DFT results

Formula  Symmetry  Functional  Formation energy [eV per atom]
MnCo5Al4  P4/mmm  r2SCAN  -0.45
Fe3CrSn2P6O24  No. 146  r²SCAN+U  -2.19
InTc2Hf3  No. 123  r2SCAN  -0.51
MnCuYTe3  No. 63  r²SCAN+rVV10  -0.82
SnSrBr4  No. 12  r²SCAN+rVV10  -1.57
MgFe4P4O16  No. 2  r²SCAN+U  -2.24
Rb2TcCl6 (rubidium hexachlorotechnetate)  No. 139  r²SCAN+rVV10  -1.75
PdNi6O8  No. 225  r²SCAN+U  -1.11